DFT results

formula; symmetry; system; theory; calculated minimum direct band gap [eV]
Tl2InScF6; Fm-3m; on the lattice of Tl2InGaF6; GGA-PBEsol; 1.975